formula, space group, case, theory, separation between the phosphorus atom and each of its 3 nearest aluminum atoms [Å], P–Al stretching force constant for the 3 nearest Al neighbors [eV/Å²], interatomic distance r(P–Al) to the 4th closest Al atom [Å], P–Al stretching force constant for the 4th nearest Al atom [eV/Å²]
wurtzite AlN, P63mc, "P on N's site, neutral", r2SCAN meta-GGA, 2.17, 13.9, 2.21, 11.6